crystal  system  theory  remark  q$_{Bader}$(Hf) [e]  summed ligand Bader charge [e]  outward relaxation of the Hf atom [angstrom]  length of the shortest bond between Hf and a surface atom [angstrom]  number of remaining Hf–surface bonds
HfF4(100)  top Hf atom (originally bonded to 6 F) carrying 2 N2H4, 1.52 nm² cell  r2SCAN+rVV10  -  2.87  0.33  0.13  2.07  5
fluorinated monoclinic HfO2(-111), with 18.3 F per nm²  top Hf atom (originally bonded to 6 F; already out on the surface, 6.3 Å from its lattice site) carrying 4 acac (the surface has 4 F fewer), in a rebuilt form of the surface, 1.31 nm² cell  r2SCAN+rVV10  a state may be metastable; crowded by its periodic images; the surface has many rebuilt forms, and lower ones may exist; the surface is metastable, as it has a lower form  2.85  -2.53  0.02  2.14  2